| formula | system | theory | specific surface energy [J m⁻²] |
|---|---|---|---|
| calcium-ferrite-type CaGa₂O₄ | (011) surface | r²SCAN | 1.50 |